DFT results

Task: estimate the ωB97M-V//r2SCAN+rVV10 with a CCSD(T) cluster correction result for the etch step (*Si)2(*SiH)SiH + HF(g) → (*Si)2(*SiH)SiF + H2(g) (HF replacing H) on Si(100)-(2×1), with one H on each dimer atom (1.18 nm² cell) (remark: r2SCAN+rVV10 missed its lab check on barriers).
Answer: activation barrier (from the adsorbed state) 1.63 eV, transition-state energy (relative to the separated reactants) 1.45 eV, reverse barrier (from the adsorbed products) 2.43 eV and overall barrier (largest rise from any state to a later one, desorption included) 1.63 eV

Q: What does HSE06-D3(BJ)//r2SCAN+rVV10 with a CCSD(T) cluster correction give for the etch step (*O)SiF3 + H2O(g) → *OH + SiF3(OH)(g) (H2O breaking the last Si-O back bond; once the site has reacted with 1 HF) on a-SiO2 surface at a coverage of 4.1 F nm⁻² (four-coordinate Si site, Si-F = 1.56/1.57/1.57 Å and Si-O = 1.61 Å in the initial state, 1.61 Å bond dissociates, 1.45 nm² periodic cell) (remark: r2SCAN+rVV10 missed its lab check on barriers; one patch of a glass that a learned potential made; one site of one small amorphous model; the surface is metastable, as it has a lower form)?
A: The activation barrier (from the adsorbed state) is 1.11 eV, the transition-state energy (relative to the separated reactants) is 0.84 eV, the reverse barrier (from the adsorbed products) is 1.32 eV and the overall barrier (largest rise from any state to a later one, desorption included) is 1.11 eV.

Q: What does HSE06-D3(BJ)//r2SCAN+rVV10 give for the reaction O-H* + Hf(OtBu)4 → O-Hf(OtBu)3* + tBuOH (Hf(OtBu)4 = tetrakis(tert-butoxo)hafnium) at a full inhibitor layer of acetylacetone (enol) (bound by Hacac + OH* → C5H7O2* + H2O; 3.3 per nm²), less one molecule per cell, on a-HfO2 (6.7 OH/nm²) (slab cell with a surface area of 1.19 nm²) (remark: not checked against measurements; a surface atom is drawn up, over an unknown barrier; an unconfirmed saddle; crowded by its periodic images; one patch of a glass that a learned potential made)?
A: The activation barrier (from the adsorbed state) is 2.04 eV.

Task: estimate the ωB97M-V//r2SCAN+rVV10 result for the reaction MoO2Cl* + H2 → MoHO2* + HCl on hydroxylated monoclinic ZrO2(-111), with 4.5 bridging OH per nm², carrying the product of O-H* + MoO2Cl2 → O-MoO2Cl* + HCl (slab cell with a surface area of 1.33 nm²) (remark: not checked against measurements; the precursor's own reaction is doubtful).
Answer: activation barrier (from the adsorbed state) 1.85 eV, transition-state energy (relative to the separated reactants) 1.64 eV, reaction energy (from the separated reactants to the adsorbed products) 1.26 eV, reaction energy (from the separated reactants to the separated products) 1.39 eV and desorption energy of the gaseous product 0.12 eV

Q: What does HSE06-D3(BJ)//r2SCAN+rVV10 give for the reaction NH2* + Hhfac → hfac* + NH3 (Hhfac = hexafluoroacetylacetone (enol)) on a-Si3N4 with 4.3 NH2/nm² and 4.3 NH/nm² (slab cell with a surface area of 1.16 nm²) (remark: r2SCAN+rVV10 missed its lab check on barriers; a lower path may exist; its edge-sharing tetrahedra may be unusually reactive; one patch of a glass that a learned potential made; the slab has a lower form)?
A: The activation barrier (from the adsorbed state) is 0.76 eV and the transition-state energy (relative to the separated reactants) is 0.01 eV.

Q: What does rev-vdW-DF2//r2SCAN+rVV10 give for the reaction [C5H7O2]* + Mo(NtBu)2(NMe2)2 → NMe2* + [C5H7O2]Mo(NtBu)2(NMe2) (Mo(NtBu)2(NMe2)2 = bis(tert-butylimido)bis(dimethylamido)molybdenum) at a full inhibitor layer of acetylacetone (enol) (bound by Hacac + OH* → C5H7O2* + H2O; 3.6 per nm²) on a-Al2O3 (7.2 OH/nm²) (slab cell with a surface area of 1.11 nm²) (remark: not checked against measurements; a lower path may exist; crowded by its periodic images; from a constrained structure, not a true saddle; one patch of a glass that a learned potential made; the slab has a lower form)?
A: The activation barrier (from the adsorbed state) is 6.42 eV.

Q: What does HSE06-D3(BJ)//r2SCAN+rVV10 give for the reaction P(SiH3)3(g) + Cl* → P(SiH3)2* + SiH3Cl(g) (exchange with a surface group; the two bonds swap partners) at a surface Ge atom next to Ge on Cl-covered Si(001)-2×1 (2.36 nm² cell) (remark: not checked against measurements)?
A: The activation barrier (from the adsorbed state) is 0.79 eV, the transition-state energy (relative to the separated reactants) is 0.35 eV and the reverse barrier (from the adsorbed products) is 0.57 eV.